Calculated properties

When a Si atom (in Cl5Si2; bonded to 3 Cl and Si) of the adsorbed product of the step O-H* + Si2Cl6 → O-Si(SiCl3)Cl2* + HCl (SiCl3 = trichlorosilyl) on α-cristobalite SiO2(101) with 4.9 single silanols per nm² (coverage 0.61 per nm²) is calculated with HSE06 ΔSCF on r²SCAN+rVV10 geometries (remark: not checked against measurements; the product may have lower forms), the ΔEB(Si 2p3/2) relative to Si coordinated by 3 Cl and one Si in Si2Cl6 gas is -0.40 eV.